{"compound": "Al₃AsS₃", "space_group": "C222₁", "system": "Ge_{As}", "method": "r2SCAN+rVV10, against HSE06's band edges", "acceptor ionization energy ΔEA from the valence band edge [eV]": 1.19, "min(ET − EV, EC − ET) for the deepest defect level [eV]": 1.19, "acceptor-related emission peak energy [eV]": 1.25, "classical energy barrier to non-radiative capture at the defect [eV]": 0.77}
{"compound": "AgCuGaBS4", "space_group": "I-4", "system": "P on S's site", "method": "r2SCAN+rVV10, against HSE06's band edges", "acceptor ionization energy ΔEA from the valence band edge [eV]": 1.18, "min(ET − EV, EC − ET) for the deepest defect level [eV]": 1.18, "classical energy barrier to non-radiative capture at the defect [eV]": 4.46}
{"compound": "ordered Mg₀.₂₅Cd₀.₂₅Zn₀.₅S", "space_group": "I-4", "system": "P_{S}", "method": "r2SCAN+rVV10, against HSE06's band edges", "acceptor ionization energy ΔEA from the valence band edge [eV]": 1.35, "min(ET − EV, EC − ET) for the deepest defect level [eV]": 1.35, "acceptor-related emission peak energy [eV]": 1.48, "classical energy barrier to non-radiative capture at the defect [eV]": 1.27}
{"compound": "beryllium palladium iodide (BePdI₄)", "space_group": "Ibam", "system": "Li_{Be}", "method": "r2SCAN+rVV10, against HSE06's band edges", "remark": "relaxed again to a volume 11% smaller than its try's", "acceptor ionization energy ΔEA from the valence band edge [eV]": 0.90, "min(ET − EV, EC − ET) for the deepest defect level [eV]": 0.90}
{"compound": "Cs8LiZn10AsS16", "space_group": "P1", "system": "Na on Zn's site", "method": "r2SCAN, against HSE06's band edges", "acceptor ionization energy ΔEA from the valence band edge [eV]": 1.17, "min(ET − EV, EC − ET) for the deepest defect level [eV]": 1.17}
{"compound": "chalcopyrite MgSiAs2", "space_group": "I-42d", "system": "Li on Mg's site", "method": "a hydrogen-like model (on r2SCAN's band mass)", "remark": "a hydrogen-like estimate", "acceptor ionization energy ΔEA from the valence band edge [eV]": 0.04, "min(ET − EV, EC − ET) for the deepest defect level [eV]": 0.04}
{"compound": "BPH", "space_group": "Cm", "system": "Si on P's site", "method": "a hydrogen-like model (on r2SCAN+rVV10's band mass)", "remark": "a hydrogen-like estimate", "acceptor ionization energy ΔEA from the valence band edge [eV]": 0.20, "min(ET − EV, EC − ET) for the deepest defect level [eV]": 0.20}
{"compound": "Zn2AlVN4", "space_group": "Pc", "system": "Li on Zn's site", "method": "r2SCAN, against HSE06's band edges", "acceptor ionization energy ΔEA from the valence band edge [eV]": 0.33, "min(ET − EV, EC − ET) for the deepest defect level [eV]": 0.33}
{"compound": "Al₂GeTe₂", "space_group": "P-3m1", "system": "v_{Te}", "method": "r2SCAN+rVV10, against HSE06's band edges", "acceptor ionization energy ΔEA from the valence band edge [eV]": 0.59, "min(ET − EV, EC − ET) for the deepest defect level [eV]": 0.59}
{"compound": "ZnBeSe2", "space_group": "Pna21", "system": "As on Se's site", "method": "r2SCAN+rVV10, against HSE06's band edges", "acceptor ionization energy ΔEA from the valence band edge [eV]": 0.86, "min(ET − EV, EC − ET) for the deepest defect level [eV]": 0.86, "acceptor-related emission peak energy [eV]": 2.46, "classical energy barrier to non-radiative capture at the defect [eV]": 3.99}
{"compound": "lead cadmium iodide (Pb₃CdI₈)", "space_group": "P6₃mc", "system": "Tl_{Pb}", "method": "r2SCAN+rVV10, against HSE06's band edges", "acceptor ionization energy ΔEA from the valence band edge [eV]": 1.04, "min(ET − EV, EC − ET) for the deepest defect level [eV]": 1.04, "acceptor-related emission peak energy [eV]": 1.53, "classical energy barrier to non-radiative capture at the defect [eV]": 1.11}
{"compound": "KCa₄P₂Br₃", "space_group": "R-3m", "system": "Se_{Br}", "method": "r2SCAN, against HSE06's band edges", "acceptor ionization energy ΔEA from the valence band edge [eV]": 0.45, "min(ET − EV, EC − ET) for the deepest defect level [eV]": 0.45}
{"compound": "Be₁₂GeSi₈B₃C₉N₃", "space_group": "P31m", "system": "Hᵢ", "method": "a hydrogen-like model (on r2SCAN's band mass)", "remark": "a hydrogen-like estimate", "acceptor ionization energy ΔEA from the valence band edge [eV]": 0.03, "min(ET − EV, EC − ET) for the deepest defect level [eV]": 0.03}
{"compound": "ordered Cs₀.₅Rb₀.₅In₀.₅Ga₀.₅O₂", "space_group": "I-4", "system": "Zn_{Ga}", "method": "r2SCAN, against HSE06's band edges", "acceptor ionization energy ΔEA from the valence band edge [eV]": 1.68, "min(ET − EV, EC − ET) for the deepest defect level [eV]": 1.68}
{"compound": "Li₂Mg₂Hg₃Al₂S₉", "space_group": "Cm", "system": "P_{S}", "method": "r2SCAN+rVV10, against HSE06's band edges", "acceptor ionization energy ΔEA from the valence band edge [eV]": 1.43, "min(ET − EV, EC − ET) for the deepest defect level [eV]": 1.43, "acceptor-related emission peak energy [eV]": 0.86, "classical energy barrier to non-radiative capture at the defect [eV]": 0.31}
{"compound": "AcVO4", "space_group": "Cmce", "system": "Si on V's site", "method": "r2SCAN, against HSE06's band edges", "acceptor ionization energy ΔEA from the valence band edge [eV]": 1.84, "min(ET − EV, EC − ET) for the deepest defect level [eV]": 1.84}
{"compound": "Zr2O2SeS", "space_group": "P4/nmm", "system": "Y on Zr's site", "method": "a hydrogen-like model (on r2SCAN+rVV10's band mass)", "remark": "a hydrogen-like estimate", "acceptor ionization energy ΔEA from the valence band edge [eV]": 0.02, "min(ET − EV, EC − ET) for the deepest defect level [eV]": 0.02}
{"compound": "Sr2TeS", "space_group": "R-3m", "system": "Rb on Sr's site", "method": "r2SCAN, against HSE06's band edges", "acceptor ionization energy ΔEA from the valence band edge [eV]": 0.38, "min(ET − EV, EC − ET) for the deepest defect level [eV]": 0.38}
{"compound": "ZnBeS2", "space_group": "Pna21", "system": "P on S's site", "method": "r2SCAN, against HSE06's band edges", "acceptor ionization energy ΔEA from the valence band edge [eV]": 1.22, "min(ET − EV, EC − ET) for the deepest defect level [eV]": 1.22, "acceptor-related emission peak energy [eV]": 2.98, "classical energy barrier to non-radiative capture at the defect [eV]": 4.78}
{"compound": "SrAl2Te4", "space_group": "I422", "system": "Rb on Sr's site", "method": "a hydrogen-like model (on r2SCAN's band mass)", "remark": "a hydrogen-like estimate", "acceptor ionization energy ΔEA from the valence band edge [eV]": 0.04, "min(ET − EV, EC − ET) for the deepest defect level [eV]": 0.04}
{"compound": "zinc beryllium telluride (Zn₃BeTe₄)", "space_group": "P6₃mc", "system": "P_{Te}", "method": "a hydrogen-like model (on r2SCAN+rVV10's band mass)", "remark": "a hydrogen-like estimate", "acceptor ionization energy ΔEA from the valence band edge [eV]": 0.09, "min(ET − EV, EC − ET) for the deepest defect level [eV]": 0.09}
{"compound": "AgInSi₂O₆", "space_group": "C2/c", "system": "N_{O}", "method": "r2SCAN, against HSE06's band edges", "acceptor ionization energy ΔEA from the valence band edge [eV]": 1.97, "depth of the deepest N level [eV]": 1.77}
{"compound": "RbLi₄AsI₂", "space_group": "P4/mmm", "system": "Te_{I}", "method": "r2SCAN+rVV10, against HSE06's band edges", "acceptor ionization energy ΔEA from the valence band edge [eV]": 0.52, "min(ET − EV, EC − ET) for the deepest defect level [eV]": 0.52}
{"compound": "MgPH", "space_group": "C2", "system": "Na_{Mg}", "method": "r2SCAN, against HSE06's band edges", "acceptor ionization energy ΔEA from the valence band edge [eV]": 0.43, "min(ET − EV, EC − ET) for the deepest defect level [eV]": 0.43}